When Hf3MoRu2 (space group P4/mmm) is calculated with DFT-r2SCAN, the electronic density of states near the Fermi level (within about 0.2 eV) is 0.637 states/eV per atom.

When In2Al2N3Sb (space group Pm, monoclinic) (+3% biaxial strain in the (100) plane) is calculated with DFT-PBEsol, the electronic density of states near the Fermi level (within about 0.2 eV) is 0.189 states/eV per atom, the strain energy is 16.01 meV/atom and the average in-plane stress (tensile positive) is 4.932 GPa.

We ran HISS on Fe2P-type Pd2Ge (+1% biaxial strain in the (0001) plane) and found that its cell volume per atom is 14.8 Å³/atom.

When Ge2BiNbO6 (space group R3, rhombohedral) is calculated with rVV10, the cell volume per atom is 16.1 Å³/atom.